Computed values

crystal  space group  functional  remark  bulk over shear modulus  longitudinal sound speed [km/s]  transverse sound speed [km/s]  mean sound speed [km/s]  Debye temperature [K]  minimum lattice thermal conductivity [W/(m K)]
Zn2MnS3  Cc  r2SCAN  -  2.57  5.33  2.69  3.02  330  0.80
Nb$_{2}$RuPdSn$_{2}$  I-42d  r2SCAN  -  2.48  5.30  2.72  3.04  335  0.82
B6O  Cmcm  r2SCAN  -  1.06  14.2  9.19  10.1  1548  4.8
Ba2Au3Zn4In  P-4m2  r2SCAN  metallic, and in good metals electrons carry most of the heat  4.10  2.99  1.28  1.45  151  0.38